Calculated properties

WC gives La2AuZnSi2 (P-6m2) a D(E) averaged from about 0.4 eV below to about 0.4 eV above E_F of 0.684 states/eV per atom.
r2SCAN+rVV10 gives Sr2Cu3Ga4Ge (P-4m2) a D(E) averaged from about 0.4 eV below to about 0.4 eV above E_F of 0.369 states/eV per atom.
v2-sregTM predicts that Ga substituting for Ge (site 1 of 3) in MnFe6Ge6 (P6/mmm) (5.56% Ga) has a D(E) averaged from about 0.4 eV below to about 0.4 eV above E_F of 0.609 states/eV per atom, a spin polarization near E_F of -30.80 %, a total magnetization of the cell of 44 μ_B and a largest local spin magnetic moment μ_spin of 3.634 μ_B.
LDA predicts that a neutral Mo antisite on the Al site (site 5 of 5) in Mo2NiAl9 (P1) (36-atom cell) has a D(E) averaged from about 0.4 eV below to about 0.4 eV above E_F of 0.486 states/eV per atom.